InBi/GaN(10-10) | DFT (r2SCAN) | interfacial energy γ: 1.44 J/m2